Calculated properties

Compound & Space group & System & Functional & Remark & Volume per atom [Å³/atom] \\
\hline
ZrHf₂Y & Pmm2, no. 25 & - & DFT (PBE) & - & 24.6 \\
NbTiC & R3m, no. 160 & - & DFT (PBEsol) & - & 13.3 \\
HfTiO4 & P-4m2 & at 10 GPa & DFT (PBE) & - & 10.1 \\
GaInSb₂ & P3m1, no. 156 & - & RPBE & - & 34.3 \\
ScInCu₂O₄ & P2/m, no. 10 & - & PW91 & - & 13.8 \\
Zn2SSe & R3m & at 3 GPa & Stillinger-Weber (force field) & - & 20.7 \\
SnGeSi₂O₈ & P1, no. 1 & -2.4% biaxial strain in the (001) plane & PW91 & - & 14.4 \\
SnZn2PSb & P4mm & - & DFT (PBE) & - & 25.2 \\
LaSrRbTeO₆ & F4̄3m, no. 216 & - & DFT (PBE) & doubtful & 16.1 \\
Pt₂HfSe₆ & P3̄m1, no. 164 & - & rev-vdW-DF2 & - & 22.3 \\
BaGd2S4 & Pnma & - & PBE+U & - & 26.6 \\
PtPdTe₂ & P3̄m1, no. 164 & +1.2% uniaxial strain along [1-100] & DFT (PBEsol) & - & 21.2 \\